{"compound": "orthorhombic B6Mo2V3", "space_group": "#65", "method": "r²SCAN", "formation energy [eV per atom]": -0.73}